a bilayer of MoSiGeN4 (N-Si-N-Mo-N-Ge-N from the bottom) on WSi2N4 with its upper layer shifted 1/6 of the cell's long diagonal from AbBcBbA AcCbCcA stacking (sites lettered from the bottom, anions in capitals, strained to a common lattice, AbBcBbA BaAcAaB is at 1/3) was studied in r²SCAN+rVV10 (remark: not checked against measurements), where its energy relative to AbBcBbA BaAcAaB stacking equals 56.58 meV per unit cell, its interlayer spacing between the facing atomic planes equals 3.225 Å and its electrostatic potential step (vacuum above minus below) equals -578.1 mV.
substitutional Mn on the Ni site at the Σ3 (111)[1$\bar{1}$0] symmetric tilt grain boundary in NiSi$_2$ (fluorite structure) (1 solute atom per 0.88 nm²) was studied in RPBE (remark: not checked against measurements), where its segregation energy from a substitutional site in bulk NiSi2 (negative if bound) (most stable site) equals 1.35 eV.
Nb on Al's site in Al7BN8 [Cm] (an ordered alloy, on the 4b site with 4 N neighbours at a mean 1.90 Å, with the pure elements as reservoirs) was studied in r²SCAN with HSE06 band edges (remark: not checked against measurements), where its formation energy with Fermi level in mid gap equals 2.24 eV and its most stable charge with Fermi level in mid gap equals 2 e.
Within r²SCAN-D4/SMD//B3LYP-D4, Si–C bond cleavage by aqueous NH$_2$O⁻ in the low-k organosilicate cluster model Si(OH)$_2$F-CH$_3$ (3 additional explicit H₂O, etchant at 1 mol L⁻¹, alternative pathway (associative) rather than the lowest found) (remark: this method missed its lab check) is found to have a Gibbs energy barrier at 25 °C (largest rise from the reactants or any minimum reached first) of 140.1 kJ/mol.